Computed values

With DD-PBE0 on r²SCAN geometries, we obtain for an extra Ga atom in amorphous SiOₓ with x = 1.75 (Fermi level at mid-gap) (remark: not checked against measurements; the glass is a bond-switching model) a preferred charge state of 1 e.
Calculations on interstitial Be in a-SiN:H with 20 at.% H (Fermi level at mid-gap) with r²SCAN+rVV10 on r²SCAN geometries (remark: not checked against measurements; the glass is a bond-switching model; no lower charge was tried; the guest binds to a flaw of the glass in some cells) yield a preferred charge state of 0.00 e.
Calculations on an Ta atom inserted into amorphous Al2O3 (Fermi level at mid-gap) with HSE06 on r²SCAN geometries (remark: not checked against measurements; a learned potential made the glass; a higher charge may be more stable) yield a preferred charge state of 3 e.
With DD-PBE0 on r²SCAN geometries, we obtain for one excess Ir atom in hydrogenated a-Si with 10% H (Fermi level at mid-gap) (remark: not checked against measurements; a learned potential made the glass; no lower charge was tried; an electronic state is unsure) a preferred charge state of 0.00 e.
With HSE06 on r²SCAN geometries, we obtain for hydrogen on the nitrogen sublattice at a threading edge dislocation with b = 1/3⟨11-20⟩ in AlN in P6_3mc, no. 186 (Burgers vector 1/3⟨11-20⟩, line along [0001], glide plane (1-100), core structure: 4 ring, one defect per 10.0 Å of line) (remark: not checked against measurements) a lowest-formation-energy charge state in the dislocation core, EF at midgap of 0.00 e, a ground-state charge of the defect in bulk material away from the dislocation, EF at the middle of the band gap of 2 e, a +2/0 charge-state transition energy at the dislocation core, referenced to the bulk valence band edge of 2.76 eV, a 0/-1 charge-state transition energy at the dislocation core, referenced to the bulk valence band edge of 3.08 eV, a -1/-2 charge-state transition energy at the dislocation core, referenced to the bulk valence band edge of 3.67 eV and a +2/0 charge-state transition energy in the bulk crystal, away from the dislocation, referenced to the bulk valence band edge of 3.15 eV.
With PBEsol on r²SCAN geometries, we obtain for interstitial Ta in a-SiN:H with 20 at.% H (Fermi level at mid-gap) (remark: not checked against measurements; the glass is a bond-switching model) a preferred charge state of 1 e.
With HSE06 on r²SCAN geometries, we obtain for interstitial lithium atom at a 90° Shockley partial dislocation in Si in Fd-3m, no. 227 (Burgers vector 1/6⟨112⟩, line along ⟨110⟩, glide plane (111), core structure: glide set, with the double-period reconstruction, one defect per 15.4 Å of line) (remark: not checked against measurements) a lowest-formation-energy charge state in the dislocation core, EF at midgap of 1 e and a ground-state charge of the defect in bulk material away from the dislocation, EF at the middle of the band gap of 1 e.
Calculations on Bi on As's site at the perfect screw dislocation in GaAs in F-43m (Burgers vector 1/2⟨110⟩, line along ⟨110⟩, core structure: glide set, reconstructed with a double period, one defect per 16.0 Å of line) with HSE06 on r²SCAN geometries (remark: not checked against measurements) yield a lowest-formation-energy charge state in the dislocation core, EF at midgap of 0.00 e, a ground-state charge of the defect in bulk material away from the dislocation, EF at the middle of the band gap of 0.00 e and a 0/-1 charge-state transition energy at the dislocation core, referenced to the bulk valence band edge of 1.11 eV.
With r²SCAN, we obtain for an interstitial Ta atom in OSG (SiCOH) with two methyl groups per three Si atoms (Fermi level at mid-gap) (remark: not checked against measurements; the glass is a bond-switching model; a higher charge may be more stable) a preferred charge state of 1 e.
Calculations on an extra K atom in amorphous ZnSnO3 (Fermi level at mid-gap) with r²SCAN (remark: not checked against measurements; a learned potential made the glass) yield a preferred charge state of 1 e.
Calculations on an Al atom inserted into amorphous La2Hf2O7 (Fermi level at mid-gap) with r²SCAN+rVV10 on r²SCAN geometries (remark: not checked against measurements; a learned potential made the glass) yield a preferred charge state of 3 e.
With HSE06 on r²SCAN geometries, we obtain for an added gallium atom in densified amorphous SiO2 (Fermi level at mid-gap) (remark: not checked against measurements; the glass is a bond-switching model) a preferred charge state of 1 e.